TaWMo₂Se₈ in Cm, No. 8, neutral Mo interstitial (Moᵢ), 24-site supercell by r2SCAN+rVV10 (remark: doubtful: the cells may differ in a second way, such as a distortion that only some of them made, so their differences needn't come from the stated change) → largest shift of a host atom 1.001 Å
Fe₄Pt₄Ni in I4/mmm, No. 139 by OFR2 (remark: doubtful: it includes the strain energy of another functional's geometry) → energy of formation -0.1 eV/atom
Ag₃AsO₄ in P4̄3n, No. 218, Ni substituting for As (NiAs), 1-in-4 replacement by GGA-PBEsol → density of states within about 0.4 eV of the Fermi level 0.431 states/eV per atom, spin polarisation near the Fermi level -11.86 %, net spin moment of the cell 4.941 μB, largest spin moment on one atom 1.775 μB
TiV2Ir in P42/mmc, neutral V-on-Ir antisite, 32-atom cell, from the pure elements by r2SCAN+SOC → defect formation energy 2.6 eV